Calculated properties

SrCoAl6 (space group P4/mmm) was studied in r2SCAN meta-GGA, where its field gradient Vzz (Sr) equals 4.93 ×10²¹ V/m², its field gradient's asymmetry (Sr) equals 0.00, its quadrupole coupling size (Sr) equals 36.4 MHz, its highest NQR line (Sr) equals 6.06 MHz, its field gradient Vzz (Co) equals 0.60 ×10²¹ V/m² and its field gradient's asymmetry (Co) equals 0.00.
La2Ru3 (space group Fdd2) was studied in r2SCAN meta-GGA, where its field gradient Vzz (La) equals 9.42 ×10²¹ V/m², its field gradient's asymmetry (La) equals 0.66, its quadrupole coupling size (La) equals 46.9 MHz and its highest NQR line (La) equals 9.60 MHz.
Within r2SCAN meta-GGA, Pt5AgGe (space group P4/mmm) is found to have a field gradient Vzz (Ag) of 0.82 ×10²¹ V/m², a field gradient's asymmetry (Ag) of 0.00, a field gradient Vzz (Ge) of -0.77 ×10²¹ V/m², a field gradient's asymmetry (Ge) of 0.00, a quadrupole coupling size (Ge) of 3.65 MHz and a highest NQR line (Ge) of 0.608 MHz.
Within r2SCAN meta-GGA, Y2MgZn2 (space group Cmmm) is found to have a field gradient Vzz (Y) of -2.50 ×10²¹ V/m², a field gradient's asymmetry (Y) of 0.90, a field gradient Vzz (Mg) of -0.84 ×10²¹ V/m², a field gradient's asymmetry (Mg) of 0.84, a quadrupole coupling size (Mg) of 4.04 MHz and a highest NQR line (Mg) of 1.10 MHz.
Ca3Hf3TaN8 (space group R-3m) was studied in r2SCAN meta-GGA, where its field gradient Vzz (Ca) equals -3.00 ×10²¹ V/m², its field gradient's asymmetry (Ca) equals 0.05, its quadrupole coupling size (Ca) equals 2.96 MHz, its highest NQR line (Ca) equals 0.634 MHz, its field gradient Vzz (Hf) equals 10.2 ×10²¹ V/m² and its field gradient's asymmetry (Hf) equals 0.17.
Within r2SCAN meta-GGA, ZrSi2 (space group Cmmm) is found to have a field gradient Vzz (Zr) of 3.05 ×10²¹ V/m², a field gradient's asymmetry (Zr) of 0.62, a quadrupole coupling size (Zr) of 13.0 MHz and a highest NQR line (Zr) of 3.66 MHz.
Within r²SCAN+rVV10, BaLa2Se4 (space group I-42d) is found to have a field gradient Vzz (Ba) of 2.09 ×10²¹ V/m², a field gradient's asymmetry (Ba) of 0.00, a quadrupole coupling size (Ba) of 11.9 MHz, a highest NQR line (Ba) of 5.96 MHz, a field gradient Vzz (La) of 6.33 ×10²¹ V/m² and a field gradient's asymmetry (La) of 0.89.
Ba2CdAsP (space group Cmc2_1) was studied in r²SCAN+rVV10, where its field gradient Vzz (P) equals -5.42 ×10²¹ V/m² and its field gradient's asymmetry (P) equals 0.75.
Bi2OS2 (space group P4/nmm) was studied in r²SCAN+rVV10, where its field gradient Vzz (O) equals -0.99 ×10²¹ V/m², its field gradient's asymmetry (O) equals 0.00, its quadrupole coupling size (O) equals 0.612 MHz and its highest NQR line (O) equals 0.183 MHz.
Within r2SCAN meta-GGA, NiRh4Zn3 (space group Pmmm) is found to have a field gradient Vzz (Ni) of -0.94 ×10²¹ V/m², a field gradient's asymmetry (Ni) of 0.01, a quadrupole coupling size (Ni) of 3.70 MHz and a highest NQR line (Ni) of 1.85 MHz.
NaTlW2O8 (space group P2/c) was studied in r2SCAN meta-GGA, where its field gradient Vzz (W) equals 14.4 ×10²¹ V/m² and its field gradient's asymmetry (W) equals 0.97.
Within r2SCAN meta-GGA, KSrBP2O8 (space group Cc) is found to have a field gradient Vzz (K) of 1.54 ×10²¹ V/m², a field gradient's asymmetry (K) of 0.70, a quadrupole coupling size (K) of 2.25 MHz, a highest NQR line (K) of 1.21 MHz, a field gradient Vzz (Sr) of -7.52 ×10²¹ V/m² and a field gradient's asymmetry (Sr) of 0.40.
Sr4IrAu (space group P4/mmm) was studied in r2SCAN meta-GGA, where its field gradient Vzz (Sr) equals -1.67 ×10²¹ V/m², its field gradient's asymmetry (Sr) equals 0.84, its quadrupole coupling size (Sr) equals 12.3 MHz and its highest NQR line (Sr) equals 1.94 MHz.
TiPdP (space group P-62m) was studied in r2SCAN meta-GGA, where its field gradient Vzz (Ti) equals -2.53 ×10²¹ V/m², its field gradient's asymmetry (Ti) equals 0.46, its quadrupole coupling size (Ti) equals 15.1 MHz and its highest NQR line (Ti) equals 3.17 MHz.
Within r2SCAN meta-GGA, MgPd2CuH (space group P4/mmm) is found to have a field gradient Vzz (Mg) of -0.50 ×10²¹ V/m², a field gradient's asymmetry (Mg) of 0.00, a quadrupole coupling size (Mg) of 2.39 MHz, a highest NQR line (Mg) of 0.718 MHz, a field gradient Vzz (Pd) of 4.12 ×10²¹ V/m² and a field gradient's asymmetry (Pd) of 0.05.
Within r2SCAN meta-GGA, PbFCl-type NdSeF is found to have a field gradient Vzz (Se) of -4.54 ×10²¹ V/m², a field gradient's asymmetry (Se) of 0.00, a field gradient Vzz (F) of 0.46 ×10²¹ V/m² and a field gradient's asymmetry (F) of 0.00.
Within r²SCAN+U, YCrWO6 (space group Pna2_1) is found to have a field gradient Vzz (Y) of 5.54 ×10²¹ V/m², a field gradient's asymmetry (Y) of 0.89, a field gradient Vzz (Cr) of 1.30 ×10²¹ V/m², a field gradient's asymmetry (Cr) of 0.85, a quadrupole coupling size (Cr) of 4.73 MHz and a highest NQR line (Cr) of 2.63 MHz.
Within r2SCAN meta-GGA, ordered Sr0.5Ca1.5Pb (space group Pmc2_1) is found to have a field gradient Vzz (Sr) of 2.69 ×10²¹ V/m², a field gradient's asymmetry (Sr) of 0.42, a quadrupole coupling size (Sr) of 19.8 MHz and a highest NQR line (Sr) of 3.26 MHz.
Within r²SCAN+rVV10, ZnPt(NH3)4(C2O4)2·4H2O (space group Immm) is found to have a field gradient Vzz (N) of -2.24 ×10²¹ V/m², a field gradient's asymmetry (N) of 0.24, a quadrupole coupling size (N) of 1.11 MHz, a highest NQR line (N) of 0.896 MHz, a field gradient Vzz (Zn) of 3.26 ×10²¹ V/m² and a field gradient's asymmetry (Zn) of 0.16.
ZrW3Fe8 (space group P3m1) was studied in r2SCAN meta-GGA, where its field gradient Vzz (Zr) equals 0.17 ×10²¹ V/m², its field gradient's asymmetry (Zr) equals 0.00, its quadrupole coupling size (Zr) equals 0.723 MHz and its highest NQR line (Zr) equals 0.217 MHz.
Ac2Ta2O7Cl2 (space group C2/m) was studied in r2SCAN meta-GGA, where its field gradient Vzz (Cl) equals 2.71 ×10²¹ V/m², its field gradient's asymmetry (Cl) equals 0.63, its quadrupole coupling size (Cl) equals 5.35 MHz and its highest NQR line (Cl) equals 2.85 MHz.
Cs2GeI2Br2 (space group I4/mmm) was studied in r²SCAN+rVV10, where its field gradient Vzz (Br) equals 15.3 ×10²¹ V/m², its field gradient's asymmetry (Br) equals 0.00, its quadrupole coupling size (Br) equals 114 MHz and its highest NQR line (Br) equals 57.0 MHz.
Mo2Mn4Ga3C3 (space group C2/c) was studied in r2SCAN meta-GGA, where its field gradient Vzz (Mo) equals -2.17 ×10²¹ V/m², its field gradient's asymmetry (Mo) equals 0.90, its quadrupole coupling size (Mo) equals 1.16 MHz and its highest NQR line (Mo) equals 0.311 MHz.
Within r2SCAN meta-GGA, WNi3Pt4 (space group I4/mmm) is found to have a field gradient Vzz (W) of -8.39 ×10²¹ V/m² and a field gradient's asymmetry (W) of 0.00.
Within r2SCAN meta-GGA, MgSc4S5 (space group I4/m) is found to have a field gradient Vzz (Mg) of 0.25 ×10²¹ V/m², a field gradient's asymmetry (Mg) of 0.00, a quadrupole coupling size (Mg) of 1.21 MHz, a highest NQR line (Mg) of 0.364 MHz, a field gradient Vzz (Sc) of 0.17 ×10²¹ V/m² and a field gradient's asymmetry (Sc) of 0.65.
Within r2SCAN meta-GGA, CaPdAsO6 (space group P312) is found to have a field gradient Vzz (Ca) of -2.34 ×10²¹ V/m², a field gradient's asymmetry (Ca) of 0.00, a quadrupole coupling size (Ca) of 2.30 MHz, a highest NQR line (Ca) of 0.494 MHz, a field gradient Vzz (As) of 2.24 ×10²¹ V/m² and a field gradient's asymmetry (As) of 0.00.
Within r2SCAN meta-GGA, Zr4BiAs2P (space group P-6m2) is found to have a field gradient Vzz (Bi) of -10.8 ×10²¹ V/m², a field gradient's asymmetry (Bi) of 0.00, a quadrupole coupling size (Bi) of 110 MHz, a highest NQR line (Bi) of 18.4 MHz, a field gradient Vzz (As) of 1.92 ×10²¹ V/m² and a field gradient's asymmetry (As) of 0.00.
Ti4O5 (space group I4/m) was studied in r²SCAN+U, where its field gradient Vzz (Ti) equals -4.85 ×10²¹ V/m², its field gradient's asymmetry (Ti) equals 0.70, its quadrupole coupling size (Ti) equals 29.0 MHz and its highest NQR line (Ti) equals 5.89 MHz.
WNi14Zn (space group P4/mmm) was studied in r2SCAN meta-GGA, where its field gradient Vzz (W) equals -4.86 ×10²¹ V/m², its field gradient's asymmetry (W) equals 0.00, its field gradient Vzz (Zn) equals -0.17 ×10²¹ V/m², its field gradient's asymmetry (Zn) equals 0.00, its quadrupole coupling size (Zn) equals 0.493 MHz and its highest NQR line (Zn) equals 0.148 MHz.
Within r2SCAN meta-GGA, Rb3LiOsO4 (space group C2/c) is found to have a field gradient Vzz (Li) of -0.097 ×10²¹ V/m², a field gradient's asymmetry (Li) of 0.69, a quadrupole coupling size (Li) of 0.094 MHz and a highest NQR line (Li) of 0.050 MHz.
Within r2SCAN meta-GGA, Ti4Mn5Al (space group P4/mmm) is found to have a field gradient Vzz (Al) of -0.80 ×10²¹ V/m², a field gradient's asymmetry (Al) of 0.00, a quadrupole coupling size (Al) of 2.84 MHz and a highest NQR line (Al) of 0.852 MHz.
ScMgGa3 (space group Cmcm) was studied in r2SCAN meta-GGA, where its field gradient Vzz (Sc) equals -1.40 ×10²¹ V/m², its field gradient's asymmetry (Sc) equals 0.84, its quadrupole coupling size (Sc) equals 7.44 MHz, its highest NQR line (Sc) equals 1.47 MHz, its field gradient Vzz (Mg) equals -0.49 ×10²¹ V/m² and its field gradient's asymmetry (Mg) equals 0.69.